First-principles data

[PBEsol] Os₆Mo₂CrSi₃ (Immm), on the lattice of CrMo2Fe6Si3: lowest q = 0 optical phonon frequency ν_opt (minus sign if imaginary) = -26.93 cm⁻¹